tetragonal Ca2RuCu3Ge4 (space group P-4m2, #115) was studied in r2SCAN, where its σ_abs/V for a small spherical nanoparticle in water at λ = 400–700 nm equals 23 μm²/μm³ and its σ_abs/V for a small spherical nanoparticle in water at λ = 700–1350 nm equals 4.4 μm²/μm³.